| Formula | Space group | Case | Method | Remark | Surface energy per unit area [J/m2] |
|---|---|---|---|---|---|
| (107) Sr₇Bi₂F₁₀ surface | I4/mmm | - | DFT (r2SCAN) | - | 0.5 |
| (10-11) Pb₄Zr₃GeO₁₂ surface | R3m | - | DFT (r2SCAN) | may be polar | 1.3 |
| (010) BeGeP₂ surface | Pna2₁ | - | DFT (r2SCAN) | - | 1.0 |
| (101) Mo₂TcGe surface | P4₂/mmc | - | DFT (PBEsol) | - | 2.5 |
| MnFe8Rh3 | Pmmm | (110) surface | DFT (r2SCAN) | - | 2.4 |
| (0001) MgSb₂Te₄ surface | R-3m | - | r²SCAN+rVV10 | - | 0.2 |
| (10-11) Pb₃Bi₃InTe₈ surface | R-3m | - | r²SCAN+rVV10 | - | 0.3 |
| (111) LuScNi₄B₄C₂ surface | P4/mmm | spin polarization neglected | DFT (r2SCAN) | - | 1.9 |
| (112) Na₂Li₂B₂O₅ surface | Cmcm | - | DFT (r2SCAN) | - | 0.7 |
| (310) GaAs₅ surface | Pbam | - | r²SCAN+rVV10 | - | 0.3 |
| (11-2) Cs₇Cu₇O₁₂(O₂)₂ surface | C2/m | - | r²SCAN+U | - | 0.2 |
| (201) CaLaAgSeS₂ surface | Pnma | - | DFT (r2SCAN) | - | 0.7 |
| (110) In₂SeS₂ surface | I4₁md | - | r²SCAN+rVV10 | - | 0.5 |
| Tm5Pb3Ge | C2/m | (010) surface | DFT (r2SCAN) | - | 1.0 |
| CuNOF6 | C2 | (011) surface | r²SCAN+U+rVV10 | - | 0.0 |
| (10-17) Hf₃B₂C₂ surface | R-3m | - | DFT (r2SCAN) | - | 2.2 |
| (11-20) Ta₉WGa₆C₂ surface | P312 | - | DFT (r2SCAN) | - | 2.4 |
| (116) LuNiZnGe₂ surface | I-4m2 | spin polarization neglected | DFT (PBEsol) | - | 1.2 |
| (101) Ga₄SnSb₃ surface | I-42m | - | DFT (r2SCAN) | - | 0.7 |
| (100) CsAlO₂ surface | Fd-3m | - | DFT (r2SCAN) | - | 1.2 |
| (110) Zr₆PbTe surface | Pm-3 | - | r²SCAN+rVV10 | - | 1.5 |
| (100) SrGa₂O₄ surface | P2₁ | - | DFT (r2SCAN) | - | 1.1 |
| (110) LiZnTiVN₄ surface | I-4 | - | DFT (r2SCAN) | - | 1.8 |
| (114) CaGe₂ surface | I4₁/amd | - | DFT (PBEsol) | - | 0.6 |
| (100) NiPd₂P₄S₂ surface | P2₁/c | spin polarization neglected | r²SCAN+rVV10 | - | 0.2 |
| (100) BaLa₂Se₄ surface | I-42d | - | DFT (r2SCAN) | may be polar | 0.8 |
| (100) Ba₈Zr₇TiO₂₄ surface | Pm-3m | - | DFT (r2SCAN) | - | 1.1 |
| (110) WO₃ surface | Cc | - | DFT (r2SCAN) | - | 0.6 |
| (001) BaGa₂Si₄ surface | Fddd | - | DFT (r2SCAN) | - | 0.7 |
| (101) GaGe₆As surface | I-42m | - | DFT (r2SCAN) | - | 1.1 |
| (21-31) Pb₄Bi₃ surface | P6₃/m | - | r²SCAN+rVV10 | - | 0.4 |
| (112) Fe₅AlB₂ surface | I4/mcm | - | DFT (r2SCAN) | - | 2.3 |